Calculated properties

| Compound | Case | Method | Remark | Initial-state O 1s binding-energy shift (relative to its element's mean in the defect-free film) [eV] | Initial-state O 1s binding-energy shift (relative to the same atom without the defect) [eV] |
|---|---|---|---|---|---|
| a-InGaZnO₄ (cooling rate 3 K/ps) | O atom (bonded to 1 Ga and 3 Zn; 3.89 Å from the defect) at an O vacancy (charge +2; the missing O was bonded to 2 In and 1 Zn; nearest metals In at 2.2 Å, Zn at 2.5 Å, Ga at 2.9 Å, In at 3.4 Å and Zn at 3.5 Å) | r²SCAN | not checked against measurements; a learned potential made the glass; without the cell's charged background, about 0.2 eV higher per unit of positive charge; with the core hole its sign may differ | 0.33 | 0.03 |